Calculated properties

Compound  System  Functional  Remark  Reactive adsorption energy from the gas (negative if exothermic) [eV]
Hf(NEt2)4 adsorbed on dried amorphous SiO2, with strained, exposed Si and 1.4 free OH per nm²  coverage 0.34 per nm², reacted: HfC16H41N4 (with H from the surface, on O)  HSE06-D3//r2SCAN+rVV10  the same calculation in r2SCAN+rVV10 missed its lab check; one small patch, and a learned potential made the glass; the surface is metastable, as it has a lower form; other products may be lower  -2.54
SF6 on p(2×1)-O/Mo(110), 0.5 ML O in threefold hollows  coverage 0.89 per nm², reacted: split into SF3 (on O) and 3 × F (on Mo), 3 S-F bonds opened  rev-vdW-DF2  not checked against measurements; other products may be lower  -4.38
HCl/a-Al2O3 with 7.2 surface OH groups per nm²  coverage 0.90 per nm², reacted: split into Cl (on Al) and H (on O), 1 Cl-H bond opened  rev-vdW-DF2//r2SCAN+rVV10  not checked against measurements; one small patch, and a learned potential made the glass; the surface is metastable, as it has a lower form; other products may be lower  -1.26
HfCl4 adsorbed on bare β-Si3N4(10-10)  coverage 0.76 per nm², reacted: split into HfCl2 (on N and Si) and 2 × Cl (on Si), 2 Hf-Cl bonds opened  RPBE-D3//r2SCAN+rVV10  not checked against measurements; other products may be lower  -5.91
AlMeCl2 adsorbed on bare RuAl(110)  coverage 1.00 per nm², reacted: split into AlCH3Cl (on Ru) and Cl (on Al and Ru), 1 Al-Cl bond opened  r2SCAN+rVV10  this method missed its lab check; counts from the monomer, though the vapour can be largely dimers; other products may be lower  -2.58
adsorbed Cr(CO)6 on bare Ru(0001)  coverage 0.99 per nm², reacted: split into CrC4O4 (on Ru) and 2 × CO (on Ru), 2 Cr-C bonds opened  rev-vdW-DF2  the same calculation in r2SCAN+rVV10 missed its lab check; other products may be lower  -3.76
HCHO on θ = 0.25 ML O (fcc hollows, 2×2) on Ir(111)  coverage 0.98 per nm², reacted: split into CHO (on Ir and O) and H (on Ir), 1 C-H bond opened  vdW-DF2  not checked against measurements; other products may be lower  -1.45
adsorbed W(CO)6 on bare Co(0001)  coverage 1.19 per nm², reacted: split into WC5O5 (on Co) and CO (on Co), 1 W-C bond opened  rev-vdW-DF2  the same calculation in r2SCAN+rVV10 missed its lab check; other products may be lower  -2.81